Calculated properties

Calculations on the dissociation of gaseous MoCl4(NH2)⁻ into MoCl4⁻ and NH2 with ωB97M-V//ωB97X-D3(BJ) (remark: not checked against measurements) yield a dissociation energy D_0 of 3.05 eV.